First-principles data

GaInSTe [R3m, rhombohedral], two-dimensional structure, layer count 3 by DFT (LDA) -> conduction-band effective mass 0.16 m_e
Ru2BiLaO6 [R3, rhombohedral], neutral oxygen vacancy (V_O) (5-fold site), pure-element reservoirs, 30-atom supercell by DFT (PBEsol) -> E_form 3.4 eV
PdTeSe [P21/m], neutral Se vacancy, 48-atom cell by MS1 -> DOS within ~0.4 eV of EF 0.416 states/eV per atom
AuMgKSe2 [P2/c, monoclinic], neutral magnesium interstitial (Mg_i), periodic cell with 30 atoms by DFT (r2SCAN) -> maximum change in position of a host atom 2.932 Å